DFT results

Crystal & System & Functional & Remark & Result \\
\hline
aqueous HO₂⁻ oxidation of Si–H in SiH(NH₂)₂-H, a hydrogen-rich nitride or polysilazane cluster model & extra explicit H2O: 3, etchant: 1 mol/L, reaction type: multistep oxidation & ωB97M-V/SMD//B3LYP-D4 & this method missed its lab check & G(INT3, adduct) − G(separated reactants) at 25 °C -18.1 kJ mol⁻¹; Gibbs energy ΔG of the post-reactive complex relative to the reactants at infinite separation (25 °C) -436.6 kJ mol⁻¹ \\
breaking of the V-O bond in a cluster model of V₂O₅, VO(OH)₂-OVO(OH)₂, by aqueous H₂O₂ along a pathway that preserves the latter's O-O bond & 3 extra explicit H2O, [etchant] = 1 M, incoming ligand coordinates to the metal first & LC-ωPBE-D3(BJ)/SMD//B3LYP-D4 & this method missed its lab check; includes the metal's uptake of water; the metal may hold too few waters; forms with a further bridge, which can be much lower, were left out & ΔG of INT3 vs. separated reactants (bond intact, new ligand other than H2O on the metal, 25 °C) -6.5 kJ mol⁻¹; ΔG(isolated reactants → V–O cleavage TS4) at 25 °C 34.0 kJ mol⁻¹ \\
the aqueous cleavage of the Si-H bond of SiH(NH2)2-H (a cluster model of hydrogen-rich nitride or polysilazane) by F⁻ & 3 further explicit waters, etchant at 1 mol/L, associative path & PBE0-D3(BJ)/SMD//B3LYP-D4 & this method missed its lab check & Gibbs energy at 25 °C of the third reaction intermediate (bond broken, new group bonded to the center) minus that of the separated reactants 28.7 kJ mol⁻¹; G_rel of TS4 (Si-N scission, H transfer, T = 25 °C, isolated reactants as zero) 34.1 kJ mol⁻¹; Gibbs energy ΔG of the post-reactive complex relative to the reactants at infinite separation (25 °C) -40.4 kJ mol⁻¹ \\
wet-etch step in which aqueous HF₂⁻ breaks the Ti-O bond of the TiO₂ cluster model Ti(OH)F₂-OTi(OH)₃ & 3 extra explicit H2O, [etchant] = 1 M, incoming ligand coordinates to the metal first & r²SCAN-D4/SMD//B3LYP-D4 & this method missed its lab check; includes the metal's uptake of water; the metal may hold too few waters; forms with a further bridge, which can be much lower, were left out & ΔG of INT3 vs. separated reactants (bond intact, new ligand other than H2O on the metal, 25 °C) -62.5 kJ mol⁻¹; ΔG(isolated reactants → Ti–O cleavage TS4) at 25 °C -36.4 kJ mol⁻¹; Gibbs energy ΔG of the post-reactive complex relative to the reactants at infinite separation (25 °C) -63.2 kJ mol⁻¹ \\
oxidation of the Ge–Si bond in the SiGe cluster model Ge(SiH₃)(OH)₂-SiH₃ by H₂O₂ in aqueous solution & without extra explicit H₂O, c(etchant) = 1 mol/L, stepwise oxidation route & ωB97M-V/SMD//B3LYP-D4 & this method missed its lab check & G(Int3) − G(separated reactants), bond broken, nothing in its place, 25 °C 31.3 kJ mol⁻¹; Gibbs energy of the fourth transition state relative to the separated reactants (Ge-O forms, O-O breaks and H transfer, 25 °C) 82.9 kJ/mol; Gibbs energy ΔG of the post-reactive complex relative to the reactants at infinite separation (25 °C) -448.3 kJ mol⁻¹ \\
hydrolytic cleavage of the silicon–oxygen bond of the SiO₂ model compound Si(OH)F₂-OSiH₃ by H2O in an aqueous medium & pure water, 4 explicit water molecules added, via the associative pathway & ωB97M-V/C-PCM//B3LYP-D4 & this method missed its lab check & G(INT3, adduct) − G(separated reactants) at 25 °C 46.3 kJ mol⁻¹; Gibbs energy ΔG of the post-reactive complex relative to the reactants at infinite separation (25 °C) 24.1 kJ mol⁻¹ \\